At the transition-state theory on rev-vdW-DF2//r²SCAN+rVV10 level, (diisopropylamino)silane adsorbed on a full inhibitor layer of butanethiol (bound by BuSH → C4H9S* + ½ H2; 5.7 per nm²), less one molecule per cell, on pristine Ru(0001) (1.57 nm² supercell, gas pressure 10 Pa) (remark: not checked against measurements; with estimated vibrations) shows a log10 of the equilibrium fractional coverage by the intact molecule, ignoring reactions (250 °C) of -9.5.

At the PBEsol on HSE06 geometries level, the point defect Nᵢ in cubic BN (charge 0, spin 1/2, about D2 symmetry, nucleus: B with 4 N at 1.54 to 1.58 Å, 2.5 Å from the atom with the most spin, mean of 4 alike) shows an isotropic ¹¹B hyperfine coupling a of 0.87 MHz, an axial ¹¹B hyperfine coupling b (A∥ = a + 2b) of 0.88 MHz, a quadrupole coupling eQVzz/h of ¹¹B of -0.25 MHz and a net spin on the atom (in its Voronoi cell) of 0.000 electrons.

According to transition-state theory on r²SCAN+rVV10, the reaction MoCl5 → MoCl4* + Cl* at a full inhibitor layer of HCOOH (bound by HCOOH → CHO2* + ½ H2; 7.4 per nm²) on pristine W(110) (1.48 nm² supercell, gas pressure 10 Pa) (remark: not checked against measurements; from a constrained structure, not a true saddle; the inhibitors move aside, over an unknown barrier; the product can fall back, so it assumes a further step that takes 1 s; the top may be a constrained point on the way into the layer; with estimated vibrations) has a log10 of the net rate per site in s⁻¹, ignoring competing reactions (250 °C) of -4.9, a log10 of the net rate per site in s⁻¹, ignoring competing reactions (400 °C) of -4.0 and a log10 of the net rate per site in s⁻¹, ignoring competing reactions (550 °C) of -5.4.

At the r²SCAN level, the F_O-Hᵢ complex in rhombohedral LaAlO₃ (most favourable atomic arrangement for each defect charge) (remark: the pair may not be bound; not checked against measurements) shows a transition level above valence band (+2/0) of 3.04 eV.